| compound | symmetry | case | functional | remark | result |
|---|---|---|---|---|---|
| GaAlO3 | R-3c | random alloy | r²SCAN | - | mixing energy 11.6 meV/atom; interaction parameter 0.116 eV per shared site; density 5.30 g/cm³; volume above Vegard's law 0.1 % |
| Nb3Si | I-4 | P in dilute solid solution | r²SCAN | it replaces Si; with a chemical potential of -1.97 eV for the replaced atom | heat of solution from its element -3.04 eV |
| AgCdInSe3 | Cm | Se-site F (F(Se)), Wyckoff position 2a at (0.5, 0, 0.25), chemical potentials most favourable to the defect | r2SCAN+rVV10 with HSE06 band edges | - | formation energy with Fermi level in mid gap 1.08 eV |
| Li4Ba | P6_3/mmc | (10-10)-oriented surface, outermost layer 2 Ba, subsurface 4 Li | r²SCAN | - | work function 2.18 eV |